CuAu-ordered CuInS2 (P-4m2) by r2SCAN+SOC => theoretical electronic band gap 0.29 eV [expt.: CuInS2 (chalcopyrite): band gap = 1.5 eV (direct, rounded value)]
Nb2Fe (P-3m1), at 2.5 GPa by PBEsol+DMFT => maximum dynamically screened moment of a d shell in the paramagnetic state 0.471 μB, highest instantaneous on-site magnetic moment of the d electrons 1.839 μB, quasiparticle mass enhancement 1/Z 1.424
Mo3 Ta2 Ti1 (P4/mmm, no. 123) by DFT-PBEsol => enthalpy of formation -0.13 eV/atom
ordered Ga0.75Al0.25P0.25As0.75 (R3m, no. 160), +1.2% (11-20) biaxial strain by DFT-HSE06 => strain along the (11-20) plane normal -0.602 %
Hf1 Mo2 P4 Ta1 (Amm2, no. 38), lattice fixed to that of TaNbMo2P4 by DFT-PBEsol => λ 0.169, electron mean free path at 300 K 12.03 nm
ordered Sr0.5Ba0.5Br (R-3m, no. 166), lattice fixed to that of SrCaBr2 by DFT-r2SCAN => density of electronic states g(E) within roughly 0.2 eV on either side of the Fermi level 0.640 states/eV per atom, ⟨v_F⟩ 3.572 10⁵ m/s
Al1 O8 Sc1 Ta2 (P2/m, no. 10) by DFT-PBEsol => theoretical electronic band gap 2.27 eV
As1 Bi1 Lu2 O8 (C2, no. 5), +2.4% biaxial strain in (001), no Poisson relaxation by HSE12 => theoretical electronic band gap 3.36 eV